Simulation summary

Cr₅B₃ (I4/mcm)
functional: r2SCAN
spin polarisation of the current, negative for the minority spin: 0.00 %
lowest plasma frequency of any direction: 4.19 eV
highest plasma frequency of any direction: 4.76 eV
resistivity times mean free path: 8.3 10⁻¹⁶ Ω m²
resistivity times mean free path, along the best axis: 7.4 10⁻¹⁶ Ω m²
resistivity times mean free path, along the worst axis: 8.9 10⁻¹⁶ Ω m²

Zr4CN (C2/m)
functional: r2SCAN
spin polarisation of the current, negative for the minority spin: 0.00 %
lowest plasma frequency of any direction: 3.69 eV
highest plasma frequency of any direction: 4.40 eV
resistivity times mean free path: 12.2 10⁻¹⁶ Ω m²
resistivity times mean free path, along the best axis: 10.8 10⁻¹⁶ Ω m²
resistivity times mean free path, along the worst axis: 15.7 10⁻¹⁶ Ω m²

Ca₄PdAu (C2/c)
functional: r2SCAN
spin polarisation of the current, negative for the minority spin: 0.00 %
lowest plasma frequency of any direction: 2.49 eV
highest plasma frequency of any direction: 3.54 eV
resistivity times mean free path: 26.5 10⁻¹⁶ Ω m²
resistivity times mean free path, along the best axis: 18.9 10⁻¹⁶ Ω m²
resistivity times mean free path, along the worst axis: 34.2 10⁻¹⁶ Ω m²

B2 CaCd
functional: r2SCAN+rVV10
spin polarisation of the current, negative for the minority spin: 0.00 %
root-mean-square Fermi velocity: 8.88 10⁵ m/s
lowest plasma frequency of any direction: 6.63 eV
resistivity times mean free path: 10.4 10⁻¹⁶ Ω m²
resistivity times mean free path, along the best axis: 10.4 10⁻¹⁶ Ω m²
resistivity times mean free path, along the worst axis: 10.4 10⁻¹⁶ Ω m²

antiperovskite Y₃TlC (Pm3̄m)
functional: r2SCAN
spin polarisation of the current, negative for the minority spin: 0.00 %
lowest plasma frequency of any direction: 0.59 eV
highest plasma frequency of any direction: 0.59 eV
resistivity times mean free path: 380.9 10⁻¹⁶ Ω m²
resistivity times mean free path, along the best axis: 380.9 10⁻¹⁶ Ω m²
resistivity times mean free path, along the worst axis: 380.9 10⁻¹⁶ Ω m²

Ni3Bi2S2 (C2/m)
functional: r2SCAN+rVV10
spin polarisation of the current, negative for the minority spin: 0.00 %
root-mean-square Fermi velocity: 5.83 10⁵ m/s
lowest plasma frequency of any direction: 3.22 eV
resistivity times mean free path: 21.3 10⁻¹⁶ Ω m²
resistivity times mean free path, along the best axis: 17.0 10⁻¹⁶ Ω m²
resistivity times mean free path, along the worst axis: 30.0 10⁻¹⁶ Ω m²

Hf₄TaN₄ (I4/m)
functional: r2SCAN
spin polarisation of the current, negative for the minority spin: 0.00 %
lowest plasma frequency of any direction: 2.90 eV
highest plasma frequency of any direction: 4.05 eV
resistivity times mean free path: 19.9 10⁻¹⁶ Ω m²
resistivity times mean free path, along the best axis: 16.6 10⁻¹⁶ Ω m²
resistivity times mean free path, along the worst axis: 33.1 10⁻¹⁶ Ω m²

La2Ni2Te (P-6m2)
functional: r2SCAN+rVV10
spin polarisation of the current, negative for the minority spin: 0.00 %
root-mean-square Fermi velocity: 2.26 10⁵ m/s
lowest plasma frequency of any direction: 1.27 eV
resistivity times mean free path: 24.6 10⁻¹⁶ Ω m²
resistivity times mean free path, along the best axis: 19.1 10⁻¹⁶ Ω m²
resistivity times mean free path, along the worst axis: 58.5 10⁻¹⁶ Ω m²